r2SCAN+rVV10 gives C4H7NO4 (P21) (remark: without LO-TO splitting) a maximum zone-center phonon frequency (no LO-TO splitting) of 3159 cm-1.